Simulation summary

We ran MACE-MPA-0 (machine-learned potential) on Hf5Ga2C3 [R-3m] and found that its frequency of the lowest Γ-point optical mode (negative values denote imaginary frequencies) is 45.18 cm⁻¹. We ran r²SCAN on Cd3STe2 [Imm2] and found that its longest Cd–X distance (X = first-shell neighbor) is 2.843 angstrom. When C2INO [P-1] is calculated with r2SCAN50, the calculated VBM–CBM gap is 5.59 eV. We ran AM05 on Ru2CuAl6 [C2/m] (+1.2% [100] uniaxial strain) and found that its calculated VBM–CBM gap is 0.00 eV. We ran TM on Fe5Ni7 [C2/m] and found that its net magnetization is 1.48 μB per atom. When Mn4CuC2As [P-6m2] is calculated with HISS (remark: doubtful), the V/N is 13.3 A^3/atom. We ran r²SCAN on Bi2S3 [Pccn] and found that its a-axis lattice constant is 5.620 angstrom, its b lattice parameter is 15.75 angstrom, its cell length c is 6.614 angstrom, its calculated density is 5.832 g/cc, its mean nearest-neighbour distance is 2.595 angstrom and its shortest Bi–X distance (X in the first shell) is 2.581 angstrom. In experiments on Bi2S3 (bismuthinite, Pnma), the density is 6.78 g/cm³. We ran optPBE-vdW on MnFeSn [Pnma] (-3.6% biaxial strain in the (001) plane) and found that its calculated VBM–CBM gap is 0.00 eV.